When a hole trapped by its own lattice distortion in kesterite AgCuZnSnSe4 is calculated with r²SCAN+rVV10 (remark: no self-trapped carrier was found), the trapping energy is 0.00 eV.
We ran HSE on a (010)-oriented surface of ZnBeTe2 (Pmn2_1) (top layer BeTe, then BeTe, from the bulk band edges) and found that its ionization energy is 5.53 eV.
We ran r²SCAN on a small electron polaron in skutterudite CeFe4P12 (remark: no self-trapped carrier was found) and found that its trapping energy is 0.00 eV.
We ran r²SCAN+rVV10 on a (001)-oriented surface of β-TeO2 (Pbca) (top layer a half-occupied layer of Te, then a half-occupied layer of O, a half-occupied layer of O, a half-occupied layer of Te and Te) and found that its outer atoms move out from slab middle (Te) is -0.03 Å.